Computed values

ordered In0.25Al0.75N in I-42m, no. 121, (110) slab
functional: r2SCAN
surface energy per unit area: 2.2 J/m²

LaAgAlTaO6 in F-43m, no. 216
functional: r2SCAN
shear modulus: 102 GPa
Young's modulus of elasticity: 262 GPa

Ni5SnO8 in Cmmm, no. 65
functional: r²SCAN+U
average volume per atom: 11 Å3/atom

Zr2Nb2Si4Sb2SeS in P4mm, no. 99
functional: r2SCAN
heat of formation: -0.9 eV/atom